Calculated properties

Hg5GaP2O [P4/nmm] was studied in r²SCAN+rVV10, where its formation enthalpy equals -0.18 eV atom⁻¹. Within r²SCAN+rVV10, LiCd2GaTe4 [I-42m] is found to have a formation enthalpy of -0.61 eV atom⁻¹. Within r²SCAN, CaY2Ag2O5 [P3m1] is found to have a formation enthalpy of -2.60 eV atom⁻¹. Bi2Po2Te [R3m] was studied in r²SCAN+rVV10, where its formation enthalpy equals -0.19 eV atom⁻¹.